Simulation summary

Crystal & Symmetry & System & Functional & Remark & ΔE_sub [eV] \\
\hline
ScBi2AlO6 & R-3, no. 148 & Pb_{Bi}, 1 in 8 & SevenNet-l3i5 (machine-learned potential) & - & 0.56 \\
Hf2ZrC3 & Immm, no. 71 & S_{C} (site 2 of 2), 1 in 15 & GGA-PBE & - & -0.84 \\
hafnium oxide & Pca21, no. 29 & N_{O} (3-fold site), 1 in 16 & MACE-MPA-0 (machine-learned potential) & - & 5.15 \\
WNbS2Se2 & P3m1, no. 156 & P_{S} (next to 3 W), 1 in 8 & PET-OMat-S (machine-learned potential) & doubtful: it includes the strain energy of another functional's geometry & 1.29 \\
willemite-II silicon nitride & - & Ce_{Si}, 1 in 12 & SevenNet-0+D3(BJ) (machine-learned potential) & - & 1.02 \\
TaMoN2 & P-3m1, no. 164 & Sn_{Mo}, 1 in 9 & SevenNet-0 (machine-learned potential) & - & 3.27 \\
zinc-blende Si0.5Ge0.5 & - & N_{Ge}, 1 in 16 & revPBE & doubtful: it includes the strain energy of another functional's geometry & 2.03 \\
diamond cubic Si & Fd-3m & Al substituting for Si, 1 in 32 & DFT-LDA & doubtful: it includes the strain energy of another functional's geometry & 0.85 \\
ordered PbS0.5Te0.5 & R-3m, no. 166 & P_{S}, 1 in 7 & r²SCAN & doubtful: it includes the strain energy of another functional's geometry & 1.78 \\
LiC & Immm, no. 71 & Mg_{Li}, 1 in 16 & GGA-PBE & doubtful: it includes the strain energy of another functional's geometry & 1.37 \\
Mg2SnSiN4 & C2, no. 5 & Bi_{Sn}, 1 in 4 & GGA-PBE & - & 2.56 \\
Zn3Al5 & P2/m, no. 10 & Ga_{Zn} (next to 8 Al and 4 Zn), 1 in 12 & GGA-PBEsol & doubtful & 0.03 \\
Hf2ZrTiO8 & P-42m & Ta substituting for Zr, 1 in 4 & SevenNet-0 (machine-learned potential) & - & 1.74 \\
NaCu2 & Fd-3m, no. 227 & Cd_{Cu}, 1 in 16 & r²SCAN & - & -0.15 \\
SrPbNb2O6 & Fm-3m, no. 225 & Tl_{Pb}, 1 in 4 & rSCAN & doubtful: it includes the strain energy of another functional's geometry & -1.20 \\
Mo2SSe2Te & P3m1, no. 156 & Br_{Se} (site 1 of 2), 1 in 8 & revTPSS & doubtful: it includes the strain energy of another functional's geometry & 0.96 \\
lautite (CuAsS) & - & Ni_{Cu}, 1 in 8 & GGA-PBEsol & doubtful: it includes the strain energy of another functional's geometry & -0.10 \\
Re3Al & Cmcm & Ga substituting for Al, 1 in 6 & WC & doubtful: it includes the strain energy of another functional's geometry & 0.27 \\
Rb2MnS2 & Ibam, no. 72 & Au_{Mn}, 1 in 6 & GGA-PBE & not the ground state & 0.82 \\
arsenic triselenide & - & Sb_{Se} (site 3 of 3) in a sheet, 1 in 18 & GGA-PBEsol & doubtful: it includes the strain energy of another functional's geometry & 1.14 \\
CuGaSSe & I212121, no. 24 & Zn_{Ga}, 1 in 8 & GGA-PBE & - & 0.23 \\
InGaAl3As5 & R3m, no. 160 & Sn_{In}, 1 in 4 & r²SCAN & - & 1.39 \\
Tl3NbSe4 & I-43m, no. 217 & Mo_{Nb}, 1 in 4 & GGA-PBE & - & 1.89 \\
GaAl2N3 & P63mc, no. 186 & Zn_{Ga}, 1 in 8 & PET-MAD-S 1.6 (machine-learned potential) & - & 2.17 \\
pilsenite (Bi4Te3) & - & Se_{Te} (3-fold site), 1 in 12 & PBE+D3(BJ) & - & -0.18 \\
Hf3ZrO8 & Amm2 & Y substituting for Hf (site 1 of 2), 1 in 6 & r²SCAN & doubtful & 2.29 \\
IrCo2NiSi4 & Pm, no. 6 & Cu_{Co} (site 1 of 2), 1 in 8 & r²SCAN & doubtful: it includes the strain energy of another functional's geometry & 0.94 \\
Sc5GaN6 & P-3m1 & Hf substituting for Sc (site 3 of 3), 1 in 20 & GGA-PBEsol & doubtful & -0.59 \\
w-boron nitride & - & O_{N}, under -0.75% of biaxial strain in the (0001) plane, 1 in 18 & GGA-PBEsol & - & 3.11 \\
ordered GaTe0.25Se0.75 & P3m1, no. 156 & Zn_{Ga} (site 2 of 4), 1 in 16 & SevenNet-0+D3(BJ) (machine-learned potential) & - & 0.55 \\
Al4As3P & P-43m & Pb substituting for Al, 1 in 16 & r²SCAN & - & 2.39 \\
ScGaAl2O6 & R3, no. 146 & Ge_{Ga}, 1 in 4 & DFT-LDA & doubtful: it includes the strain energy of another functional's geometry & 2.50 \\